Simulation summary

transition-state theory on r2SCAN+rVV10 (no better than guessing on published processes) run on NH₂/NH-terminated a-Si₃N₄ (4.3 and 4.3 nm⁻², respectively) versus OH-terminated a-SiO₂ (4.1 nm⁻²), initial uptake of HfCl4 after the inhibitor bis(dimethylamino)dimethylsilane (100 Pa; a full layer wherever it stays), precursor pressure at the surface 10 Pa (remark: this method missed its lab check on sticking probabilities; first steps on ideal surfaces, not a film's selectivity; one patch of a glass that a learned potential made; the slab has a lower form; this approach missed its lab check on selectivity; uptake on Si3N4 may be too high; uptake on SiO2 is rough) finished: log10 of the ratio of the uptake rate on Si₃N₄ to that on SiO₂ at 150 °C = 0.0, log10 of the ratio of the uptake rate on Si₃N₄ to that on SiO₂ at 250 °C = 0.2, log10 of the ratio of the uptake rate on Si₃N₄ to that on SiO₂ at 350 °C = 0.7